Within GGA-PBE, Cl_{S} (next to 3 Cd and 1 Hg) in Cd2HgS2Se (P3m1, no. 156) (1/12 substitution) is found to have a lattice parameter a of 4.309 angstrom, a lattice parameter c of 21.07 angstrom, a doped-site bond distance d_avg, averaged over the 4 nearest neighbours of 2.947 angstrom and a volume change per atom of 2.177 %.

Within GGA-PBEsol, ordered MgSe0.4Te0.6(100) surface (C2/m, no. 12) (18.3 Å thick layer) (remark: doubtful: it includes the strain energy of another functional's geometry) is found to have a surface formation energy of 0.50 J/m2.

Within GGA-PBEsol, YSc4AlN6 (Pm, no. 6) is found to have a crystal density of 4.654 g/cm^3, an average nearest-neighbour interatomic distance of 2.184 angstrom, a lattice parameter a of 5.526 angstrom, a cell length b of 3.163 angstrom, a lattice parameter c of 7.753 angstrom and a β (conventional cell) of 90.55 degrees.

A freestanding sheet of ordered WS1.5Se0.5 (P2_1/m, no. 11) (number of layers: 2) was studied in PBE+D3(BJ), where its average nearest-neighbour interatomic distance equals 2.429 angstrom, its z_max − z_min of the atomic positions equals 9.497 angstrom and its average spacing between adjacent layers equals 6.286 angstrom.

Within WC, ordered ZnSe0.2Te0.8(11-20) surface (R3m, no. 160) (8.5 Å thick layer) is found to have a theoretical minimum direct band gap of 1.955 eV.

SnSiGeO6 (P1, no. 1) was studied in rigid-ion Morse (force field), where its average volume per atom equals 16.2 Å3/atom.

Within SevenNet-l3i5 (machine-learned potential), Sr3HfTi2O9 (P-3m1) is found to have an elastic tensor component C44 of 101.4 GPa, a maximum zone-centre phonon frequency ω_max of the modelled cell of 826.5 1/cm, a νH of 0.255, a longitudinal acoustic velocity (polycrystalline average) of 7.034 km s⁻¹, a speed of sound (shear waves, polycrystal) of 4.032 km s⁻¹ and a Debye temperature (elastic) of 568.7 K.

Within GGA-PBEsol, AgAu (P6_3/mmc, no. 194) is found to have an enthalpy of formation of -0.03 eV atom⁻¹. As measured, Ag0.5Au0.5 (alloy, Fm-3m) has a formation enthalpy of -0.95 kcal/mol (solid solution).